Computed values

r²SCAN+rVV10 run on Rb4Ac3PuTe8 (R-3m) finished: shortest Pu–Te bond length = 3.21 Å, shortest Ac–Te bond length = 3.33 Å, shortest Rb–Te bond length = 3.64 Å
r2SCAN run on tetragonal Sc3Mo4 intermetallic (I4/mmm) finished: average interband ε₂ between 800 and 2500 nm = 34